Computed values

compound  space group  system  theory  remark  result  lab value
Nb2Se6Sr  No. 162  -  GGA-PBEsol  -  optical transition energy (median) 1.532 eV  -
AuCuPd4Sn4  No. 6  uniaxial strain ∥ [010]: +1.2%  GGA-PBEsol  -  N(E) within ~0.2 eV of EF 0.360 states/eV per atom; strain energy per atom 0.806 meV atom⁻¹; applied uniaxial stress (σ > 0 for tension) 1.169 GPa  -
Co4Ge2Ni  No. 166  +1.5% biaxial strain parallel to (0001), zero out-of-plane strain  r²SCAN  doubtful  N(E) within ~0.2 eV of EF 0.689 states/eV per atom; DOS spin polarization near EF -24.73 %; largest atomic spin magnetic moment 1.456 Bohr magnetons; strain energy per atom 3.458 meV atom⁻¹; mean in-plane stress σ∥ (positive = tensile) 3.547 GPa  -
Pt7V5  No. 12  -  PET-OMat-S (machine-learned potential)  -  bulk modulus B 225 GPa  -
InLaO6Pt  No. 149  -  r²SCAN  doubtful  average nearest-neighbor distance 2.031 Å  -
NiAs-type BaO  P63/mmc  -3% biaxial strain in the (10-10) plane, other dimensions held  r²SCAN  -  strain energy per atom 23.33 meV atom⁻¹; mean in-plane stress σ∥ (positive = tensile) -6.133 GPa  -
Cu3O8P2  No. 2  -  HSE  not the ground state  magnetization M 0.23 μB/atom  -
Be2Mg2S7Zn3  No. 8  -  r²SCAN  -  E_form -1.21 eV atom⁻¹  -
CaSnI4  C2/m  -  LDA  -  E_form -1.43 eV atom⁻¹  -
Co2Fe3Mn  No. 164  -  revTPSS  doubtful: it includes the strain energy of another functional's geometry  E_form 0.03 eV atom⁻¹  -
AlCo3  No. 166  -  r²SCAN  -  mean atomic volume 11.3 Å3/atom  -
YAuCu4  F-43m  -  MACE-MPA-0 (machine-learned potential)  -  minimum optical phonon frequency ω_min at the Γ point (imaginary modes negative) 77.40 cm⁻¹  -
AgAuZn2  No. 123  -  RPA@r2SCAN  doubtful: it includes the strain energy of another functional's geometry  E_form -0.17 eV atom⁻¹  -
MoPdSi  No. 62  -  GGA-PBEsol  -  E_form -0.45 eV atom⁻¹  -
Ba2SrPbTe4  P2/m  -  GGA-PBEsol  -  speed of sound (shear waves, polycrystal) 1.815 km s⁻¹; elastic Debye temperature θD 178.5 K  -
C14H8N2Se3  No. 29  -  LDA  -  orientationally averaged effective hole mass (harmonic average) 3.663 m₀  -
GeSi5  No. 164  uniaxial [0001] strain of +2%, laterally clamped  GGA-PBEsol  -  strain energy per atom 4.628 meV atom⁻¹; applied uniaxial stress (σ > 0 for tension) 3.584 GPa  -
FPoTl3  No. 221  -  B1WC  -  mean atomic volume 28.3 Å3/atom  -
Cu7Ni3  No. 12  -  PET-OMat-S (machine-learned potential)  -  minimum optical phonon frequency ω_min at the Γ point (imaginary modes negative) 99.77 cm⁻¹  -
NiPtTi2  No. 11  -  GGA-PBEsol  -  N(E) within ~0.2 eV of EF 0.920 states/eV per atom  -
HfInSe2  No. 166  -  PET-OMat-S (machine-learned potential)  -  mean atomic volume 28.0 Å3/atom  -
Al8CN4S2Si  No. 38  uniaxial strain ∥ [100]: -3%  HSE  -  theoretical energy band gap 0.00 eV  -
In3La2S6Y  No. 12  (010) in-plane biaxial strain of +0.75%  GGA-PBEsol  -  conduction-band effective mass 0.76 m₀  -
FeRu2Ti3  No. 123  at p = 6 GPa  rev-vdW-DF2  -  N(E) within ~0.2 eV of EF 0.344 states/eV per atom  -
Al4Ca2Ga3Li  No. 115  -  HSE  without LO-TO splitting  highest Γ-point phonon frequency 419 cm⁻¹  -
MgAg2GeTe4  I-42m  -  HSE  -  theoretical smallest direct gap 0.821 eV  -
GaHfNi  No. 189  -  WC  -  N(E) within ~0.2 eV of EF 0.316 states/eV per atom  -
Bi2HgSn  No. 131  -  r²SCAN  -  mean atomic volume 28.8 Å3/atom  -
AgAu4  No. 87  -  SOGGA  -  N(E) within ~0.2 eV of EF 0.273 states/eV per atom  -
Al3Cu4  I4/mmm  +1% uniaxial strain along [001]  GGA-PBEsol  -  theoretical energy band gap 0.00 eV  unstrained Al3Cu4 (monoclinic): band gap 0 eV (metallic, no gap)
As4HfPt4Zr2  No. 121  -  PET-OMAD-S (machine-learned potential)  -  elastic modulus C44 45.50 GPa; Poisson's ratio from the Hill-averaged bulk and shear moduli 0.367; isotropic aggregate VP 3.826 km s⁻¹; speed of sound (shear waves, polycrystal) 1.752 km s⁻¹; elastic Debye temperature θD 215.0 K  -
gold  No. 225  uniaxial strain ∥ [110]: -1.2%  HSEsol  -  N(E) within ~0.2 eV of EF 0.232 states/eV per atom; mean carrier speed at the Fermi energy 16.52 10⁵ m/s  -